DFT results

Crystal	Space group	Case	Functional	Remark	A_iso(⁶⁹Ga) [MHz]	⁶⁹Ga anisotropic hyperfine parameter b (A∥ = a + 2b) [MHz]
wurtzite gallium(III) nitride	No. 186	vacancy–Al complex (Va_{Ga}–Al_{Ga}), charge -2, spin 1/2, about C1 symmetry, nucleus: Ga with 4 N at 1.94 to 1.96 Å, 4.74 Å from the atom with the most spin	HSE06	the isotropic part lacks core polarization	7.14	1.85